We ran HSE06 on Be4Sn4P6BiSb [P1] and found that its mean interatomic distance between bismuth and its 2 nearest neighbouring atoms is 2.482 Å. When BaBi3 [C2/m] is calculated with r2SCAN, the mean interatomic distance between bismuth and its 2 nearest neighbouring atoms is 3.048 Å.